r²SCAN run on Pt8In2P [P4/mmm] finished: G = 68 GPa, E = 186 GPa
r²SCAN run on trigonal YAgTe₂ [P3m1] finished: G = 14 GPa, E = 38 GPa
r²SCAN run on orthorhombic VBiSr₂O₆ [Cmc2₁] finished: G = 26 GPa, E = 68 GPa
r2SCAN+rVV10 run on cubic GdNaRb₂Cl₆ [Fm-3m] finished: G = 13 GPa, E = 33 GPa
r²SCAN run on tetragonal In₂Pt₄Os₄P [P4/mmm] finished: G = 95 GPa, E = 253 GPa
GGA-PBE run on Li2MnF5 [C2/c] finished: G = 20 GPa, E = 52 GPa
r2SCAN+rVV10 run on trigonal Mo₂LiS₄F [P3m1] finished: G = 35 GPa, E = 86 GPa
GGA-PBE run on cubic Ga₃Mg [Pm-3m] finished: G = 15 GPa, E = 41 GPa